adsorbed SiH3SiHSiH3 on tetragonal MoSi2(112) (Si termination, 12.1 O/nm² preadsorbed) (1.24 nm² cell) was studied in rev-vdW-DF2 (remark: the surface itself rearranges; the layer has a lower arrangement that the search missed; may include a further rebuilding of the surface), where its shortest bond from adsorbate H to surface Si equals 1.82 Å, its shortest bond from adsorbate Si to surface Si equals 2.39 Å, its longest Si-H bond length within the adsorbate equals 1.55 Å and its Si-Si bond length within the adsorbate equals 2.34 Å.

Within harmonic transition-state theory on RPBE//rev-vdW-DF2, cleavage of hydrogen from surface-bound CH2CH, with C2H2 and H both staying adsorbed, on θ-CuAl2(001) terminated by aluminum is found to have a log10 of the forward rate constant in s⁻¹ (200 °C) of 1.3, a log10 of the forward rate constant in s⁻¹ (300 °C) of 3.4, a log10 of the forward rate constant in s⁻¹ (400 °C) of 4.9 and a log10 of the backward rate constant in s⁻¹ (300 °C, per site at unit coverages) of 9.2.

self-trapped holes (a peroxide at charge +2) in amorphous In-Ga oxide (In:Ga = 1:2) (mean over sites at the top of the valence band, Fermi level at the conduction band minimum, against the perfect film) was studied in HSE06 (remark: a learned potential made the glass; not checked against measurements, and a related check on crystals missed), where its formation energy (charge +2) equals 3.54 eV.

Within r²SCAN + T-matrix and Boltzmann transport, V_O in rutile SnO2 (charge +2, no free-carrier scattering, 1e20 defects/cm³) (remark: this method missed its lab check on dopants that give free carriers; the defect's scattering is probably a little low; a lower structure may have been missed; this charge state may not be the stable one) is found to have a mean phonon-defect scattering rate (1.5 THz) of 2.2 ns⁻¹, a mean phonon-defect scattering rate (2 THz) of 8.8 ns⁻¹, a mean phonon-defect scattering rate (3 THz) of 56 ns⁻¹, a mean phonon-defect scattering rate (4 THz) of 57 ns⁻¹, a mean phonon-defect scattering rate (6 THz) of 77 ns⁻¹ and a mean phonon-defect scattering rate (8 THz) of 85 ns⁻¹.

Within RPBE//r²SCAN+rVV10, the reaction O-Hf(NMe2)3* + H2O → O-Hf(NMe2)2(OH)* + HNMe2 (co-reactant's ligand exchange; following O-H* + Hf(NMe2)4 → O-Hf(NMe2)3* + HNMe2; the grafted Hf is bonded to two O and one OH of the surface) on hydroxylated ZrO2 (monoclinic) (001), 7.5 bridging OH/nm^2 (1.07 nm² cell) (remark: not checked against measurements) is found to have an adsorption energy before reaction (negative if bound) of -0.13 eV, a reaction energy (from the separated reactants to the separated products) of -0.79 eV, a reaction energy (from the separated reactants to the separated products, at the best site found) of -1.76 eV, a reaction energy (from the separated reactants to the adsorbed products, before desorption) of -0.45 eV and a desorption energy of the gaseous product of -0.34 eV.

Within HSE06 on r²SCAN+rVV10 geometries, AlN (wurtzite), B content 25% of all cation sites, adjacent basal planes filled in turn by B (stress-free, Al36B12N48 cell, lowest unconstrained path found for polarization reversal in 48 formula units) (remark: not checked against measurements) is found to have a switching barrier of 59.2 meV per formula unit.

A Zn atom (bonded to 4 O at 1.93 to 2.08 Å) in amorphous InGaZnO_x (In/Ga/Zn molar ratio 2/2/1) (defect-free, quenched sample 7) was studied in HSE06 on r²SCAN geometries (remark: such values missed their lab check; a learned potential made the glass), where its quadrupole coupling C_Q of ⁶⁷Zn equals 16.6 MHz.

Within r²SCAN+rVV10, In_4 cluster on the clean GaN(10-10) surface (unreacted with the surface) (remark: this method missed its lab check) is found to have an energy of the heaped or upright form less the flat-lying form of 1.17 eV.